Relaxed structures from a DFT study of these cases:
- Fe on Ga's site with added H near the interface of Si3N4 on the polar faces of GaN
- Fe on Ga's site near the interface of Si3N4 on the polar faces of GaN

They can include metastable forms and reference structures, such as a clean host or a free molecule. Learned potentials proposed many of the starting structures, and made any amorphous part.

A periodic cell (FeGa74H21N146Si50, charge +1, net moment 2 μB), relaxed in r2SCAN:
292
Lattice="11.4786 0 0 -0.4415 11.4701 0 -0.2932 -0.2245 23.9293" pbc="T T T"
H 7.222 10.298 0.023
N 10.157 1.23 0.444
N 0.031 6.624 0.545
N 9.181 4.4 0.688
N 1.683 0.43 0.848
N 6.99 1.962 0.807
N 3.836 2.71 0.843
N 0.76 3.561 0.839
N 6.128 4.977 0.767
N 2.165 8.852 0.829
N 10.534 9.631 0.779
N 4.299 11.088 0.785
N 3.054 5.771 0.874
N 8.297 7.35 0.926
N 5.259 8.075 0.896
N 7.41 10.399 1.01
Ga 8.737 2.495 1.245
Ga 10.129 7.832 1.334
Ga 9.225 10.97 1.301
Ga 6.524 0.269 1.447
Ga 0.398 1.676 1.356
Ga 5.687 3.169 1.407
Ga 10.948 4.869 1.415
Ga 4.751 6.257 1.411
Ga 1.781 7.025 1.359
Ga 0.838 10.178 1.374
Ga 3.371 0.898 1.454
Ga 2.579 4.078 1.464
Ga 7.842 5.554 1.456
Ga 3.912 9.335 1.49
Ga 6.993 8.61 1.554
N 0.352 1.733 3.342
N 8.793 2.496 3.273
N 10.964 4.823 3.34
N 10.1 7.837 3.303
N 9.213 10.932 3.29
N 6.528 0.19 3.406
N 3.468 0.94 3.411
N 5.649 3.253 3.373
N 2.566 3.994 3.411
N 7.871 5.54 3.381
N 4.812 6.311 3.386
N 1.69 7.085 3.353
N 3.903 9.358 3.415
N 0.811 10.116 3.356
N 6.996 8.607 3.463
Ga 10.523 9.64 3.942
Ga 1.676 0.441 3.98
Ga 10.086 1.228 3.985
Ga 7.008 1.99 3.954
Ga 3.897 2.726 4.027
Ga 0.799 3.502 3.994
Ga 9.207 4.258 3.976
Ga 6.097 5.022 4.016
Ga 3.022 5.799 3.974
Ga -0.054 6.593 4
Ga 8.343 7.326 4.001
Ga 2.115 8.856 4.014
Ga 7.452 10.421 3.997
Ga 5.222 8.077 4.053
Ga 4.34 11.151 4.055
N 7.004 1.978 5.933
N 9.211 4.262 5.934
N 3.018 5.796 5.946
N 10.52 9.635 5.908
N 1.678 0.439 5.974
N 10.09 1.206 5.963
N 3.896 2.73 5.984
N 0.804 3.5 5.956
N 6.11 5.023 5.963
N -0.068 6.572 5.956
N 8.333 7.335 5.952
N 5.216 8.09 5.993
N 2.117 8.871 5.978
N 7.454 10.405 5.962
N 4.34 11.151 6.005
Ga 10.097 7.867 6.546
Ga 6.559 0.201 6.594
Ga 3.44 0.953 6.621
Ga 0.375 1.725 6.621
Ga 8.759 2.479 6.581
Ga 5.669 3.233 6.589
Ga 2.573 4.014 6.596
Ga 10.975 4.779 6.58
Ga 7.88 5.54 6.553
Ga 4.779 6.29 6.594
Ga 1.711 7.074 6.583
Ga 6.993 8.617 6.565
Ga 3.885 9.366 6.608
Ga 0.782 10.133 6.594
Ga 9.22 10.89 6.588
N 8.767 2.467 8.54
N 5.666 3.225 8.544
N 10.986 4.803 8.537
N 7.89 5.564 8.495
N 4.786 6.281 8.544
N 1.717 7.08 8.53
N 10.12 7.977 8.508
N 6.983 8.622 8.515
N 6.561 0.18 8.563
N 3.426 0.94 8.582
N 0.384 1.724 8.599
N 2.574 4.009 8.558
N 3.863 9.355 8.553
N 0.715 10.107 8.63
N 9.269 10.825 8.585
Ga 9.207 4.289 9.128
Ga -0.04 6.6 9.136
Ga 8.312 7.356 9.116
Ga 5.217 8.073 9.142
Ga 10.101 1.212 9.214
Ga 6.993 1.971 9.194
Ga 3.893 2.74 9.22
Ga 0.833 3.518 9.247
Ga 6.127 5.011 9.158
Ga 3.017 5.786 9.2
Ga 2.127 8.829 9.248
Ga 7.434 10.372 9.21
Ga 4.317 11.132 9.186
Ga 1.684 0.449 9.311
Fe 10.534 9.624 9.306
N 9.202 4.345 11.046
N -0.056 6.644 11.046
N 8.356 7.387 11.022
N 10.064 1.25 11.14
N 6.148 4.987 11.106
N 3.007 5.803 11.143
N 5.248 8.048 11.073
N 4.282 11.094 11.117
N 6.996 1.963 11.157
N 3.898 2.757 11.171
N 0.828 3.531 11.24
N 2.15 8.835 11.189
N 7.438 10.397 11.166
N 1.718 0.432 11.272
N 10.579 9.79 11.288
Ga 6.478 0.162 11.726
Ga 8.772 2.573 11.702
Ga 10.961 4.873 11.656
Ga 7.877 5.628 11.715
Ga 4.801 6.251 11.709
Ga 10.102 7.908 11.716
Ga 7 8.588 11.707
Ga 5.67 3.219 11.781
Ga 1.682 7.049 11.825
Ga 3.942 9.284 11.764
Ga 3.495 0.968 11.874
Ga 0.352 1.719 11.866
Ga 2.608 4.053 11.931
Ga 9.126 11.022 11.898
Ga 0.955 10.116 12.045
H 3.722 1.106 13.447
H 0.209 1.512 13.398
N 8.953 2.958 13.549
N 6.11 0.005 13.554
N 10.8 5.212 13.581
N 8.095 5.788 13.625
N 5.021 6.102 13.6
N 10.006 7.84 13.609
N 6.987 8.285 13.588
N 1.408 7.132 13.737
N 4.066 8.684 13.743
N 2.957 4.278 13.798
N 9.037 -0.006 13.933
N 5.585 3.133 13.866
H -0.007 4.548 14.006
N 1.575 9.818 13.963
H 6.558 3.385 14.085
Si 9.158 4.581 14.083
Si 8.408 7.432 14.146
H 4.271 9.618 14.133
Si 5.502 7.609 14.199
Si -0.212 6.847 14.264
Si 4.562 4.649 14.361
H 0.452 2.662 14.452
Si 2.393 8.335 14.488
H 9.335 10.97 14.49
Si 5.617 1.334 14.594
Si 6.969 11.174 14.623
Si 8.846 1.722 14.715
N 0.554 3.408 15.144
N 7.271 1.375 15.285
Si 2.18 3.907 15.268
Si 0.899 10.6 15.259
N 1.525 0.807 15.505
N 9.21 4.331 15.746
N 10.674 10.644 15.678
N 3.373 2.738 15.845
N 8.478 7.865 15.849
N 4.665 0.459 15.905
N 10.107 1.839 15.907
N 5.701 7.648 15.906
N 6.596 10.172 15.927
N -0.384 6.794 16.009
N 4.715 4.831 16.088
Si 10.621 3.463 16.174
N 2.811 8.04 16.169
Si -0.097 0.804 16.287
Si 3.026 1.177 16.28
H 9.044 5.115 16.365
N 1.958 5.257 16.394
Si 7.045 8.587 16.445
Si 9.809 7.585 16.9
Si 4.382 7.924 16.905
N 1.292 10.023 16.895
Si 5.277 10.862 16.924
Si 4.543 3.339 16.985
H 6.435 2.066 17.077
Si 3.451 5.391 17.205
Si 0.505 5.753 17.152
Si -0.361 10.194 17.301
N 4.253 9.574 17.529
N 11.08 4.21 17.613
Si 2.515 9.165 17.607
N 5.699 2.359 17.724
H 6.814 6.04 17.838
N 2.598 1.348 17.927
N 10.305 8.913 17.942
N -0.14 0.313 18.005
N 9.4 6.431 18.085
N 4.069 6.695 18.103
N 6.857 0.116 18.175
N 3.497 3.998 18.198
N 7.092 8.763 18.155
H 2.058 0.604 18.343
N 0.608 6.747 18.587
H 8.74 2.136 18.667
Si 7.93 5.985 18.795
Si 2.675 2.726 18.938
Si 7.376 10.356 18.885
N 9.649 2.201 19.119
Si 10.066 3.882 19.053
Si 5.916 1.27 19.157
N 8.359 4.421 19.338
N 2.112 8.846 19.338
Si 10.366 0.68 19.421
Si 10.57 6.507 19.372
N 8.983 10.668 19.505
Si 10.113 9.291 19.648
Si 6.506 8.119 19.723
Si 4.281 6.271 19.829
Si 1.609 7.264 19.943
N 4.981 -0.073 19.956
N 1.301 3.021 19.967
N 3.818 2.293 20.121
N 10.934 4.974 20.076
N 5.43 4.896 20.172
N 7.502 6.854 20.249
N 2.568 5.855 20.273
N 9.902 7.765 20.319
N 4.898 7.918 20.275
N 6.644 9.748 20.321
N 6.405 2.468 20.374
Si 7.118 4.033 20.439
N 2.146 0.314 20.509
Si 1.129 4.648 20.614
N -0.025 9.883 20.601
Si 1.721 10.059 20.587
Si 3.779 0.734 20.798
Si 4.899 3.361 20.759
Si 4.784 9.729 20.808
N 10.991 0.931 21.137
Si 1.133 1.592 21.055
H -0.385 10.696 21.118
Si 8.697 7.367 21.473
H 0.166 8.228 21.524
N 0.707 7.363 21.565
N 3.14 9.87 21.682
Si 7.264 10.088 21.921
N 8.365 0.28 22.147
N 7.364 4.298 22.178
N 0.777 4.824 22.325
N 8.209 8.74 22.327
N 4.517 3.632 22.418
N 9.549 6.021 22.366
N 5.533 10.14 22.411
H 7.561 0.824 22.484
N 4.079 0.933 22.477
Si 9.804 1.256 22.495
N 1.676 2.293 22.541
N 10.121 3.03 22.523
H 5.494 6.119 22.57
Si -0.161 6.231 22.646
Si 8.969 4.392 22.837
Si 5.786 4.719 22.943
Si 3.428 2.4 23.048
Si 0.381 3.346 23.043
Si 4.052 10.821 22.96
H 1.933 8.624 23.735
H 10.168 9.39 23.687
H 7.946 7.279 23.844
H 5.003 7.906 23.805

A periodic cell (FeGa74H21N146Si50, charge +1, net moment 4 μB), relaxed in r2SCAN:
292
Lattice="11.4786 0 0 -0.4415 11.4701 0 -0.2932 -0.2245 23.9293" pbc="T T T"
H 7.236 10.303 0.019
N 10.161 1.231 0.442
N 0.032 6.63 0.542
N 9.182 4.405 0.685
N 6.99 1.967 0.791
N 3.839 2.716 0.839
N 0.759 3.57 0.837
N 6.129 4.982 0.763
N 2.169 8.858 0.82
N 10.536 9.636 0.772
N 4.3 11.093 0.78
N 1.683 0.445 0.907
N 3.055 5.777 0.881
N 8.301 7.356 0.922
N 5.262 8.08 0.887
N 7.415 10.404 1.007
Ga 8.732 2.502 1.252
Ga 10.129 7.839 1.343
Ga 9.228 10.972 1.314
Ga 6.533 0.276 1.449
Ga 0.375 1.704 1.371
Ga 5.696 3.175 1.411
Ga 10.945 4.88 1.42
Ga 4.76 6.265 1.414
Ga 1.776 7.034 1.366
Ga 0.834 10.16 1.381
Ga 3.402 0.911 1.467
Ga 2.578 4.079 1.469
Ga 7.845 5.562 1.459
Ga 3.919 9.339 1.49
Ga 6.997 8.615 1.556
N 0.354 1.742 3.337
N 8.794 2.505 3.267
N 10.966 4.832 3.338
N 1.692 7.091 3.345
N 10.105 7.847 3.303
N 0.815 10.127 3.348
N 9.219 10.938 3.291
N 6.531 0.198 3.399
N 3.472 0.948 3.407
N 5.653 3.26 3.368
N 2.569 4.004 3.407
N 7.873 5.549 3.377
N 4.812 6.317 3.38
N 3.908 9.365 3.407
N 7 8.612 3.458
Ga 1.68 0.452 3.992
Ga 10.085 1.236 3.991
Ga 7.011 1.996 3.963
Ga 3.902 2.738 4.033
Ga 0.801 3.513 4.002
Ga 9.208 4.268 3.983
Ga 6.101 5.03 4.021
Ga 3.024 5.808 3.986
Ga -0.054 6.602 4.013
Ga 8.349 7.335 4.013
Ga 2.124 8.862 4.018
Ga 10.526 9.646 3.97
Ga 7.454 10.426 4.004
Ga 5.229 8.083 4.057
Ga 4.346 11.155 4.058
N 7.006 1.986 5.931
N 9.214 4.274 5.932
N 3.021 5.804 5.947
N 10.528 9.646 5.926
N 1.686 0.456 5.958
N 10.093 1.224 5.951
N 3.9 2.741 5.979
N 0.809 3.508 5.954
N 6.112 5.031 5.961
N -0.065 6.58 5.957
N 8.34 7.343 5.952
N 5.224 8.094 5.989
N 2.128 8.874 5.964
N 7.452 10.412 5.954
N 4.341 11.158 5.999
Ga 6.56 0.207 6.599
Ga 3.444 0.963 6.624
Ga 0.378 1.73 6.624
Ga 8.762 2.491 6.587
Ga 5.673 3.242 6.593
Ga 2.576 4.023 6.602
Ga 10.978 4.788 6.59
Ga 7.883 5.552 6.563
Ga 4.783 6.298 6.601
Ga 1.711 7.084 6.593
Ga 10.101 7.873 6.592
Ga 7.003 8.623 6.574
Ga 3.892 9.369 6.612
Ga 0.807 10.149 6.616
Ga 9.214 10.911 6.602
N 8.759 2.496 8.539
N 5.666 3.234 8.546
N 10.993 4.786 8.542
N 7.877 5.562 8.5
N 4.787 6.286 8.549
N 1.718 7.086 8.535
N 10.107 7.891 8.536
N 6.996 8.625 8.518
N 6.545 0.192 8.56
N 3.444 0.965 8.579
N 0.389 1.725 8.597
N 2.577 4.017 8.561
N 3.892 9.353 8.551
N 0.822 10.147 8.584
N 9.21 10.913 8.559
Ga 9.205 4.3 9.127
Ga -0.054 6.598 9.136
Ga 8.333 7.351 9.118
Ga 5.235 8.08 9.139
Ga 10.087 1.226 9.197
Ga 6.995 1.975 9.186
Ga 3.897 2.748 9.215
Ga 0.832 3.511 9.241
Ga 6.128 5.015 9.156
Ga 3.013 5.798 9.198
Ga 2.133 8.855 9.223
Ga 7.444 10.394 9.186
Ga 4.317 11.138 9.175
Ga 1.704 0.441 9.287
Fe 10.542 9.673 9.301
N 8.348 7.376 11.034
N 10.065 1.243 11.137
N 9.198 4.339 11.051
N 6.143 4.984 11.111
N -0.059 6.635 11.057
N 5.247 8.044 11.078
N 4.279 11.091 11.112
N 6.994 1.957 11.156
N 3.899 2.754 11.177
N 0.829 3.526 11.243
N 3.006 5.798 11.152
N 2.145 8.832 11.182
N 7.435 10.392 11.155
N 1.721 0.428 11.271
N 10.56 9.753 11.348
Ga 6.48 0.15 11.71
Ga 8.775 2.563 11.697
Ga 10.959 4.868 11.65
Ga 7.875 5.623 11.713
Ga 4.801 6.25 11.702
Ga 10.093 7.9 11.73
Ga 7.002 8.586 11.7
Ga 3.933 9.28 11.747
Ga 5.674 3.215 11.767
Ga 1.673 7.051 11.813
Ga 3.494 0.958 11.863
Ga 0.35 1.708 11.855
Ga 2.606 4.045 11.907
Ga 9.13 11.001 11.876
Ga 0.929 10.104 12.019
H 3.777 1.118 13.446
H 0.208 1.527 13.395
N 6.112 -0.02 13.543
N 8.94 2.946 13.552
N 10.787 5.195 13.584
N 8.074 5.771 13.634
N 5.007 6.095 13.606
N 9.997 7.81 13.63
N 6.983 8.277 13.592
N 1.409 7.105 13.744
N 4.059 8.671 13.745
N 2.97 4.258 13.816
N 9.032 -0.014 13.935
N 5.586 3.125 13.875
H -0.023 4.527 13.999
N 1.567 9.796 13.965
H 6.563 3.367 14.084
Si 9.144 4.567 14.082
H 4.262 9.61 14.124
Si 8.4 7.414 14.15
Si 5.496 7.61 14.197
Si -0.221 6.827 14.266
Si 4.591 4.638 14.371
H 0.451 2.663 14.452
Si 2.388 8.323 14.486
H 9.332 10.958 14.48
Si 5.613 1.311 14.565
Si 6.968 11.157 14.616
Si 8.838 1.704 14.708
N 0.547 3.403 15.153
N 7.26 1.359 15.278
Si 2.157 3.921 15.291
Si 0.894 10.585 15.254
N 1.523 0.796 15.498
N 10.671 10.636 15.679
N 9.199 4.324 15.751
N 4.657 0.463 15.895
N 10.099 1.831 15.908
N 3.345 2.754 15.86
N 5.695 7.638 15.908
N 8.47 7.852 15.857
N 6.589 10.163 15.927
N -0.386 6.783 16.017
N 4.725 4.824 16.097
Si 10.607 3.456 16.177
N 2.807 8.03 16.175
Si -0.104 0.796 16.279
Si 3.022 1.166 16.265
H 9.038 5.115 16.361
N 1.957 5.262 16.406
Si 7.04 8.578 16.445
Si 9.805 7.578 16.9
Si 4.38 7.924 16.904
N 1.29 10.021 16.898
Si 5.275 10.861 16.917
Si 4.553 3.338 16.991
H 6.428 2.05 17.065
Si 3.455 5.393 17.21
Si 0.496 5.751 17.16
Si -0.363 10.19 17.301
N 4.247 9.576 17.525
N 11.077 4.203 17.616
Si 2.511 9.161 17.605
N 5.699 2.347 17.72
H 6.814 6.036 17.84
N 2.596 1.348 17.917
N 10.304 8.908 17.943
N -0.139 0.311 18.004
N 9.4 6.427 18.092
N 4.073 6.693 18.107
N 6.856 0.112 18.173
N 3.497 3.99 18.194
N 7.086 8.757 18.156
H 2.011 0.619 18.301
N 0.607 6.742 18.594
H 8.745 2.131 18.653
Si 7.929 5.982 18.798
Si 2.673 2.718 18.939
Si 7.374 10.351 18.882
N 9.646 2.197 19.121
Si 10.064 3.878 19.055
Si 5.918 1.262 19.158
N 8.359 4.417 19.339
N 2.113 8.841 19.338
Si 10.363 0.676 19.418
Si 10.568 6.504 19.378
N 8.981 10.663 19.503
Si 10.112 9.287 19.646
Si 6.506 8.117 19.724
Si 4.283 6.272 19.833
Si 1.609 7.26 19.945
N 4.981 -0.077 19.955
N 1.304 3.018 19.972
N 3.82 2.288 20.116
N 10.934 4.968 20.08
N 5.429 4.892 20.165
N 2.569 5.85 20.272
N 7.501 6.851 20.252
N 9.902 7.763 20.323
N 4.898 7.916 20.279
N 6.643 9.747 20.321
N 6.404 2.464 20.371
Si 7.12 4.028 20.439
N 2.143 0.313 20.503
Si 1.13 4.646 20.615
N -0.025 9.88 20.599
Si 1.72 10.056 20.581
Si 3.777 0.729 20.796
Si 4.899 3.358 20.756
Si 4.785 9.727 20.808
N 10.988 0.927 21.136
Si 1.128 1.585 21.055
H -0.386 10.693 21.115
Si 8.696 7.365 21.475
H 0.169 8.224 21.525
N 0.709 7.359 21.565
N 3.138 9.872 21.679
Si 7.264 10.088 21.92
N 8.363 0.281 22.148
N 7.362 4.297 22.176
N 0.782 4.82 22.326
N 8.21 8.741 22.325
N 4.513 3.633 22.413
N 9.55 6.019 22.364
N 5.532 10.14 22.409
H 7.562 0.819 22.501
N 4.074 0.932 22.474
Si 9.8 1.255 22.496
N 10.119 3.029 22.52
N 1.667 2.277 22.55
H 5.49 6.116 22.561
Si -0.16 6.231 22.65
Si 8.968 4.392 22.839
Si 5.786 4.72 22.942
Si 3.431 2.4 23.047
Si 0.374 3.345 23.043
Si 4.055 10.822 22.959
H 1.936 8.626 23.727
H 10.162 9.391 23.68
H 7.951 7.286 23.84
H 5.009 7.911 23.797

A periodic cell (FeGa74H21N146Si50, charge -1, net moment 2 μB), relaxed in r2SCAN:
292
Lattice="11.4786 0 0 -0.4415 11.4701 0 -0.2932 -0.2245 23.9293" pbc="T T T"
H 7.24 10.309 0.016
N 10.161 1.231 0.44
N 0.033 6.628 0.54
N 9.183 4.404 0.682
N 1.687 0.432 0.827
N 6.992 1.965 0.787
N 3.839 2.713 0.838
N 0.763 3.565 0.834
N 6.132 4.979 0.763
N 2.168 8.857 0.823
N 10.539 9.636 0.775
N 4.302 11.091 0.779
N 3.059 5.775 0.852
N 8.303 7.355 0.92
N 5.262 8.077 0.886
N 7.417 10.405 1.004
Ga 8.736 2.498 1.256
Ga 10.135 7.841 1.346
Ga 9.233 10.971 1.316
Ga 6.529 0.275 1.45
Ga 0.405 1.676 1.361
Ga 5.693 3.169 1.412
Ga 10.95 4.872 1.419
Ga 4.751 6.261 1.415
Ga 1.787 7.029 1.363
Ga 0.842 10.184 1.384
Ga 3.369 0.9 1.458
Ga 2.584 4.087 1.467
Ga 7.846 5.56 1.459
Ga 3.916 9.338 1.492
Ga 6.997 8.615 1.551
N 0.357 1.74 3.331
N 8.795 2.504 3.265
N 10.967 4.829 3.333
N 1.696 7.09 3.341
N 10.107 7.846 3.301
N 9.22 10.938 3.288
N 6.531 0.198 3.396
N 3.472 0.947 3.402
N 5.654 3.259 3.367
N 2.57 4.003 3.405
N 7.874 5.547 3.374
N 4.815 6.316 3.38
N 6.999 8.613 3.45
N 3.909 9.365 3.406
N 0.816 10.124 3.35
Ga 1.68 0.447 3.998
Ga 10.092 1.235 3.995
Ga 7.013 1.995 3.967
Ga 3.9 2.733 4.033
Ga 0.803 3.506 4.002
Ga 9.211 4.267 3.985
Ga 6.102 5.03 4.023
Ga 3.024 5.808 3.988
Ga -0.049 6.601 4.01
Ga 8.349 7.336 4.01
Ga 2.12 8.863 4.024
Ga 10.532 9.649 3.979
Ga 7.456 10.427 4.006
Ga 5.229 8.085 4.059
Ga 4.343 11.157 4.06
N 10.094 1.224 5.947
N 7.008 1.987 5.931
N 9.216 4.275 5.931
N 3.023 5.804 5.947
N -0.058 6.577 5.943
N 8.335 7.343 5.938
N 10.529 9.648 5.922
N 7.449 10.413 5.946
N 1.686 0.455 5.959
N 3.902 2.742 5.978
N 0.81 3.508 5.953
N 6.115 5.032 5.96
N 5.225 8.096 5.987
N 2.13 8.875 5.962
N 4.34 11.16 5.998
Ga 6.561 0.204 6.606
Ga 3.441 0.963 6.631
Ga 0.378 1.725 6.631
Ga 8.768 2.489 6.593
Ga 5.675 3.243 6.597
Ga 2.576 4.023 6.604
Ga 10.983 4.792 6.594
Ga 7.886 5.557 6.566
Ga 4.785 6.302 6.603
Ga 1.711 7.089 6.596
Ga 10.103 7.875 6.589
Ga 7.006 8.627 6.578
Ga 3.89 9.37 6.62
Ga 9.216 10.905 6.631
Ga 0.802 10.146 6.654
N 8.762 2.505 8.539
N 5.669 3.242 8.546
N 10.999 4.79 8.542
N 7.877 5.567 8.5
N 4.789 6.291 8.548
N 1.723 7.091 8.534
N 10.099 7.869 8.494
N 6.997 8.629 8.517
N 6.536 0.199 8.562
N 3.446 0.978 8.582
N 0.39 1.727 8.6
N 2.579 4.023 8.56
N 3.903 9.355 8.556
N 0.855 10.151 8.589
N 9.181 10.921 8.551
Ga 9.209 4.306 9.124
Ga -0.062 6.624 9.126
Ga 8.353 7.368 9.109
Ga 5.243 8.088 9.141
Ga 10.084 1.197 9.19
Ga 6.999 1.979 9.185
Ga 3.9 2.755 9.216
Ga 0.832 3.511 9.239
Ga 6.133 5.023 9.155
Ga 3.011 5.807 9.199
Ga 2.124 8.874 9.226
Ga 7.461 10.405 9.183
Ga 4.314 11.144 9.173
Ga 1.699 0.421 9.286
Fe 10.538 9.62 9.364
N 8.362 7.396 11.033
N 10.07 1.26 11.134
N 9.204 4.352 11.051
N 6.152 5 11.106
N 3.01 5.814 11.147
N -0.055 6.655 11.055
N 5.257 8.056 11.08
N 4.287 11.104 11.115
N 6.999 1.969 11.158
N 3.907 2.775 11.175
N 0.832 3.542 11.238
N 2.154 8.849 11.193
N 7.444 10.405 11.16
N 1.741 0.451 11.286
N 10.588 9.801 11.457
Ga 10.966 4.888 11.642
Ga 6.493 0.157 11.711
Ga 8.783 2.572 11.693
Ga 7.886 5.643 11.706
Ga 4.804 6.262 11.701
Ga 10.113 7.95 11.727
Ga 7.014 8.601 11.7
Ga 3.938 9.29 11.747
Ga 3.511 0.981 11.849
Ga 0.355 1.721 11.849
Ga 5.682 3.234 11.771
Ga 1.678 7.069 11.812
Ga 2.604 4.065 11.918
Ga 9.155 11.009 11.871
Ga 0.933 10.125 12.039
H 0.206 1.547 13.391
N 6.1 -0.027 13.542
H 3.878 1.164 13.457
N 8.941 2.952 13.553
N 10.799 5.198 13.583
N 8.08 5.775 13.631
N 5.011 6.103 13.602
N 10 7.806 13.636
N 6.989 8.28 13.595
N 1.407 7.131 13.745
N 2.949 4.271 13.8
N 4.068 8.676 13.751
N 5.578 3.146 13.856
N 9.009 0.012 13.957
H -0.011 4.529 13.992
N 1.603 9.823 13.987
H 6.548 3.383 14.094
Si 9.151 4.573 14.075
Si 8.406 7.416 14.145
H 4.273 9.616 14.124
Si 5.502 7.609 14.192
Si 4.558 4.647 14.348
Si -0.214 6.834 14.262
H 0.441 2.659 14.448
Si 5.549 1.313 14.535
Si 2.394 8.335 14.486
H 9.311 10.975 14.482
Si 6.948 11.183 14.624
Si 8.812 1.716 14.715
N 0.55 3.391 15.158
N 7.22 1.381 15.27
Si 2.174 3.898 15.265
Si 0.901 10.593 15.265
N 1.512 0.803 15.512
N 9.205 4.332 15.746
N 10.673 10.634 15.686
N 3.365 2.727 15.848
N 4.639 0.438 15.903
N 10.082 1.834 15.918
N 5.697 7.641 15.908
N 8.471 7.855 15.859
N 6.584 10.17 15.93
N -0.383 6.784 16.019
N 4.709 4.823 16.085
Si 10.609 3.455 16.171
N 2.807 8.032 16.18
Si -0.115 0.799 16.278
Si 3.014 1.166 16.282
H 9.051 5.125 16.353
N 1.954 5.245 16.401
Si 7.04 8.584 16.438
Si 9.808 7.581 16.896
Si 4.38 7.919 16.904
N 1.294 10.03 16.914
Si 5.264 10.857 16.914
H 6.406 2.035 17.044
Si 4.538 3.33 16.975
Si 3.452 5.384 17.2
Si 0.502 5.746 17.152
Si -0.361 10.195 17.306
N 4.252 9.566 17.541
N 11.071 4.202 17.614
Si 2.515 9.158 17.606
N 5.693 2.345 17.713
H 6.812 6.04 17.837
N 2.59 1.344 17.932
N 10.307 8.909 17.945
N -0.15 0.313 18.007
N 9.399 6.432 18.09
N 4.07 6.686 18.104
N 6.857 0.112 18.173
N 3.501 3.992 18.198
N 7.089 8.759 18.154
H 2.036 0.607 18.341
H 8.749 2.13 18.638
N 0.608 6.738 18.593
Si 7.928 5.985 18.793
Si 2.67 2.725 18.935
Si 7.373 10.352 18.88
Si 5.919 1.267 19.145
N 9.638 2.198 19.128
Si 10.061 3.879 19.05
N 8.354 4.419 19.334
N 2.111 8.839 19.343
Si 10.361 0.678 19.422
Si 10.568 6.504 19.373
N 8.979 10.663 19.509
Si 10.112 9.288 19.647
Si 6.503 8.118 19.719
Si 4.279 6.268 19.825
Si 1.607 7.259 19.946
N 4.978 -0.069 19.951
N 1.294 3.02 19.962
N 3.805 2.298 20.128
N 10.926 4.969 20.077
N 5.43 4.894 20.168
N 7.5 6.854 20.248
N 2.568 5.851 20.275
N 9.902 7.763 20.321
N 4.897 7.915 20.276
N 6.639 9.748 20.318
N 6.398 2.467 20.364
Si 7.115 4.031 20.435
N 2.143 0.311 20.511
Si 1.122 4.645 20.613
N -0.026 9.882 20.602
Si 1.72 10.056 20.586
Si 3.776 0.736 20.796
Si 4.895 3.361 20.755
Si 4.782 9.732 20.804
N 10.989 0.929 21.137
Si 1.13 1.591 21.054
H -0.386 10.697 21.116
Si 8.696 7.365 21.471
H 0.167 8.226 21.525
N 0.707 7.361 21.566
N 3.14 9.871 21.679
Si 7.261 10.09 21.916
N 8.364 0.281 22.147
N 7.365 4.295 22.173
N 0.773 4.824 22.321
N 8.206 8.741 22.317
N 4.519 3.631 22.414
N 9.547 6.02 22.362
N 5.531 10.144 22.404
H 7.566 0.815 22.515
N 4.08 0.935 22.472
Si 9.804 1.254 22.504
N 1.677 2.297 22.535
N 10.122 3.03 22.518
H 5.498 6.114 22.562
Si -0.162 6.232 22.653
Si 8.97 4.39 22.838
Si 5.788 4.716 22.945
Si 3.429 2.401 23.048
Si 0.382 3.347 23.044
Si 4.052 10.824 22.962
H 1.934 8.631 23.731
H 10.174 9.396 23.683
H 7.956 7.281 23.838
H 5.004 7.905 23.795
